Crystal & Space group & experiment & Theory & Remark & Energy of formation [eV/atom] \\
\hline
orthorhombic ordered Ba$_{0.75}$Ca$_{0.25}$ & Pmm2 & - & DFT-HSE06 & - & 0.03 \\
LaMoGeN & P4/nmm & - & DFT-r2SCAN & - & -0.79 \\
trigonal In$_{3}$AlN$_{3}$P & P3m1 & - & RPA@r2SCAN & - & -0.25 \\
NbMoSSe3 & P3m1 & - & r2SCAN+rVV10 & doubtful: it includes the strain energy of another functional's geometry & -0.94 \\
cubic ordered Hf$_{0.5}$Zr$_{0.5}$Zn & Fm$\bar{3}$m & - & RPA@r2SCAN & - & -0.23 \\
tetragonal K$_{2}$OsO$_{2}$Br$_{4}$ & I4/mmm & - & DFT-r2SCAN & - & -1.33 \\
ScPt2 & I4/mmm & - & MS-B86bl & - & -0.86 \\
trigonal Y$_{3}$LuO$_{6}$ & P3m1 & - & DFT-r2SCAN & - & -3.82 \\
tetragonal TaV$_{3}$P$_{2}$ & I4mm & - & LAK & doubtful: it includes the strain energy of another functional's geometry & -0.75 \\
KZn2AlS4 & I-42m & - & PBEsol+D3(BJ) & doubtful: it includes the strain energy of another functional's geometry & -0.98 \\
Li2TlBiBr6 & R-3 & - & DFT-HSE06 & - & -1.23 \\
monoclinic InSe & C2/m & InSe (phase not stated): formation enthalpy = -118 kJ/mol (powder, 298.15 K, uncertainty 13 kJ/mol, auxiliary data not documented, oxygen combustion calorimetry) & r2SCAN+rVV10 & - & -0.63 \\
cubic VFeCoZn & F$\bar{4}$3m & - & RPA@PBEsol & doubtful: it includes the strain energy of another functional's geometry & -0.10 \\
tetragonal Hf$_{2}$AgNi$_{3}$Al$_{2}$ & P$\bar{4}$m2 & - & PET-OMat-S (machine-learned potential) & - & -0.48 \\
O1-NiO$_{2}$ & P$\bar{3}$m1 & - & RPA@r2SCAN & - & -0.70 \\
Ti5InAl4 & P4/mmm & - & PET-MAD-S 1.6 (machine-learned potential) & - & -0.41 \\